Simulation summary

Crystal & Symmetry & experimental value & Method & Remark & Result \\
\hline
Bi$_{2}$O$_{2}$Se & I4/mmm & - & LDA & - & computed band-gap energy 0.3 eV \\
Sc$_{2}$O$_{3}$ & Pna2$_{1}$ & Sc2O3 (cubic, Ia-3): formation enthalpy = -3.955 eV/atom (298 K) & r²SCAN & - & formation enthalpy -3.8 eV atom⁻¹ \\
LaNbO$_{4}$ & P$\bar{4}$m2 & - & PBEsol & doubtful & electron effective mass m* 0.65 mₑ \\
In$_{8}$Te$_{2}$Se$_{3}$S$_{3}$ & Pm & - & PBE+D3(BJ) & - & formation enthalpy -0.5 eV atom⁻¹ \\